Within HSE06 on r2SCAN geometries (VASP), arsenic on a phosphorus site at an antiphase domain boundary lying on (110) in gallium phosphide [F-43m] (boundary with a lateral offset from the ideal structure, 0 charge state, energy at its bulk site set to zero) (remark: not checked against measurements; the reference site may not be converged) is found to have an E_seg (1.0 Å from the fault midplane, coordinated by 1 P + 3 Ga) of 0.023 eV, an E_seg (2.9 Å from the fault midplane, coordinated by 4 Ga) of 0.033 eV and an E_seg (4.8 Å from the fault midplane, coordinated by 4 Ga) of -0.008 eV.
Within RPBE on rescaled r2SCAN geometries (VASP), In substituting for Al at an intrinsic stacking fault (ISF) on (111) in aluminum [Fm-3m] (ΔE = E(site) − E(bulk site)) (remark: not checked against measurements) is found to have a segregation energy in a hexagonally stacked layer 1.2 Å from the fault centre of -0.058 eV and a site energy ΔE in a cubic (ABC) stacking environment, 3.5 Å from the central plane of the planar defect of -0.003 eV.
Interstitial H at the stacking fault (4,1) on (0001) in SiC [P63mc] (4H polytype, Zhdanov numbers counted towards the Si face, charge +1, relative to its lowest site in the bulk on the polar fault's lower-energy side) was studied in r2SCAN (VASP) (remark: not checked against measurements; uncertain by about 0.005 eV from the potential step across the fault), where its E_site (0.8 Å from the fault midplane toward the cation face, neighbors: 1 C) equals 0.116 eV, its site energy E_site for a position adjacent to 1 C and offset 1.0 Å from the middle of the fault toward the anion-polar face equals 0.078 eV, its E_site (1.6 Å from the fault midplane toward the cation face, neighbors: 1 C) equals 0.141 eV, its site energy E_site for a position adjacent to 1 C and offset 1.7 Å from the middle of the fault toward the anion-polar face equals 0.059 eV, its site energy E_site for a position adjacent to 1 C and offset 3.5 Å from the middle of the fault toward the anion-polar face equals 0.003 eV and its site energy E_site for a position adjacent to 1 C and offset 4.2 Å from the middle of the fault toward the anion-polar face equals 0.031 eV.
The Fe interstitial at an extrinsic (111) SF in germanium [Fd-3m] (0 charge state, referenced to its preferred site in the bulk) was studied in PBEsol on rescaled r2SCAN geometries (VASP) (remark: not checked against measurements; the reference site may not be converged), where its E_seg (0.5 Å from the fault midplane, coordinated by 4 Ge) equals -0.019 eV and its E_seg (3.3 Å from the fault midplane, coordinated by 6 Ge) equals -0.169 eV.
Within r2SCAN+rVV10 on rescaled PBEsol geometries, the Si solute atom at the (111) surface of copper [Fm-3m] (close-packed B step (triangular riser) of the non-reconstructed (332) vicinal face, 11.7 Å terrace width, Si line density 1 per 7.6 Å of step, reference state: Si dopant in a topmost-layer Cu site midway across the terrace) (remark: not checked against measurements; sensitive to the k-mesh) is found to have an E_site (solute replacing Cu at the step edge) of -0.06 eV, a site energy of the solute embedded in the lower terrace in place of a top-layer copper atom at the step foot of 0.28 eV, an E_site (solute adatom attached to the step, μ_Cu = E_bulk per atom) of 0.45 eV and an E_site (solute adatom on the terrace, μ_Cu = E_bulk per atom) of 1.39 eV.
Within PBEsol on rescaled r2SCAN geometries (VASP), Ga substituting for Si at an extrinsic stacking fault (ESF) on (111) in silicon [Fd-3m] (charge state -1, relative to its bulk site) (remark: not checked against measurements) is found to have a site energy ΔE in a cubic (ABC) stacking environment, 1.2 Å from the central plane of the planar defect of -0.008 eV, a segregation energy in a hexagonally stacked layer 2.0 Å from the fault centre of -0.024 eV and a segregation energy in a hexagonally stacked layer 4.3 Å from the fault centre of -0.025 eV.
Sb substituting for P at an intrinsic stacking fault (ISF) on (111) in indium phosphide [F-43m] (charge state 0, relative to its bulk site) was studied in HSE06 on r2SCAN geometries (VASP) (remark: not checked against measurements), where its segregation energy E_seg (negative if favourable) in locally hexagonal stacking, 0.4 Å from the fault centre on the anion-face side equals -0.002 eV and its site energy ΔE in a hexagonal (h) stacking environment, 3.0 Å from the centre of the planar defect towards the cation-terminated face equals -0.002 eV.
Within PBEsol on rescaled r2SCAN geometries (VASP), P substituting for As at an intrinsic stacking fault (ISF) on (111) in gallium arsenide [F-43m] (charge state 0, relative to its bulk site) (remark: not checked against measurements) is found to have a segregation energy E_seg (negative if favourable) in locally hexagonal stacking, 0.4 Å from the fault centre on the anion-face side of 0.006 eV, a site energy ΔE in a hexagonal (h) stacking environment, 2.9 Å from the centre of the planar defect towards the cation-terminated face of 0.007 eV and a relative defect energy ΔE at a cubic (k) site 3.7 Å from the fault mid-plane towards the anion-polar face of 0.000 eV.
Interstitial Cu at the intrinsic stacking fault on (111) in InSb [F-43m] (charge +1, relative to its lowest site in the bulk on the polar fault's lower-energy side) was studied in PBEsol on rescaled r2SCAN geometries (VASP) (remark: not checked against measurements; a relaxation didn't converge; uncertain by about 0.005 eV from the potential step across the fault), where its site energy at 0.2 Å from the fault center toward the anion face, next to 3 Sb and 3 In equals -0.056 eV.
Magnesium on an aluminum site at an I1-type (0001) stacking fault in aluminum nitride [P63mc] (-1 charge state, referenced to the corresponding bulk site on the energetically favored side of the polar fault) was studied in HSE06 on r2SCAN geometries (VASP) (remark: not checked against measurements; uncertain by about 0.01 eV from the potential step across the fault), where its relative defect energy ΔE at a cubic (k) site 1.0 Å from the fault mid-plane towards the anion-polar face equals 0.197 eV, its site energy ΔE in a hexagonal (h) stacking environment, 1.6 Å from the centre of the planar defect towards the cation-terminated face equals 0.077 eV and its site energy ΔE in a hexagonal (h) stacking environment, 4.0 Å from the centre of the planar defect towards the cation-terminated face equals -0.004 eV.
Sn substituting for Ru at an intrinsic stacking fault (ISF) on (111) in ruthenium [Fm-3m] (ΔE = E(site) − E(bulk site)) was studied in RPBE on rescaled r2SCAN geometries (VASP) (remark: not checked against measurements; the reference site may not be converged), where its segregation energy in a hexagonally stacked layer 1.1 Å from the fault centre equals 0.734 eV, its site energy ΔE in a cubic (ABC) stacking environment, 3.2 Å from the central plane of the planar defect equals 0.207 eV and its site energy ΔE in a cubic (ABC) stacking environment, 5.4 Å from the central plane of the planar defect equals -0.069 eV.
Zr on Ag's site at the intrinsic stacking fault on (111) in Ag [Fm-3m] (relative to its site in the bulk) was studied in RPBE on rescaled r2SCAN geometries (VASP) (remark: not checked against measurements), where its segregation energy in a hexagonally stacked layer 1.2 Å from the fault centre equals 0.025 eV and its site energy ΔE in a cubic (ABC) stacking environment, 3.6 Å from the central plane of the planar defect equals 0.003 eV.